Computed values

[DFT-PBEsol] ordered Y2Se1.5S1.5 (#26), with the lattice vectors of La4Se3S3 (remark: doubtful): mean electronic relative permittivity = 8.395, long-wavelength refractive index (mean over directions) = 2.897
[DFT-r2SCAN] ScYLi2Se4 (#10): mean electronic relative permittivity = 6.539, long-wavelength refractive index (mean over directions) = 2.557
[PBEsol+D3(BJ)] BiCsSTe (#160): mean electronic relative permittivity = 9.821, long-wavelength refractive index (mean over directions) = 3.134
[DFT-PBEsol] ZrSnO4 (P212121): mean electronic relative permittivity = 5.464, long-wavelength refractive index (mean over directions) = 2.337
[DFT-r2SCAN] ordered Cd0.75Hg0.25F2 (#6): mean electronic relative permittivity = 3.057, long-wavelength refractive index (mean over directions) = 1.748
[EV93] potassium hexafluorotantalate (#225): mean electronic relative permittivity = 1.717, long-wavelength refractive index (mean over directions) = 1.310, birefringence (extraordinary less ordinary index) = 0.000
[r2SCAN+D3(BJ)-ATM] CsRb5C2O6F2 (Pm): mean electronic relative permittivity = 2.347, long-wavelength refractive index (mean over directions) = 1.532
[DFT-r2SCAN] beryllium sulfide (#216), with the lattice vectors of BeSe: mean electronic relative permittivity = 4.739, long-wavelength refractive index (mean over directions) = 2.177, birefringence (extraordinary less ordinary index) = 0.000
[r2SCAN+D4] CuMgZnAlTe4 (I-4): mean electronic relative permittivity = 7.286, long-wavelength refractive index (mean over directions) = 2.699
[DFT-r2SCAN] Sn2Mg2Se3Te (#8), -2% (100) biaxial strain (remark: doubtful): mean electronic relative permittivity = 14.86, long-wavelength refractive index (mean over directions) = 3.854
[DFT-PBEsol] BeCd3Se4 (I-42m) (remark: doubtful): mean electronic relative permittivity = 7.395, mean lattice thermal conductivity at 300 K = 5.138 W/(m K), lattice thermal conductivity across the c axis at 300 K = 5.327 W/(m K), lattice thermal conductivity along the c axis at 300 K = 4.760 W/(m K), mean lattice thermal conductivity at 300 K with a single isotope of each element = 5.286 W/(m K), long-wavelength refractive index (mean over directions) = 2.719
[DFT-PBEsol] Mg2NaKAs2 (#99) (remark: doubtful): mean electronic relative permittivity = 7.783, mean lattice thermal conductivity at 300 K = 1.718 W/(m K), lattice thermal conductivity across the c axis at 300 K = 2.249 W/(m K), lattice thermal conductivity along the c axis at 300 K = 0.657 W/(m K), mean lattice thermal conductivity at 300 K with a single isotope of each element = 1.755 W/(m K), long-wavelength refractive index (mean over directions) = 2.790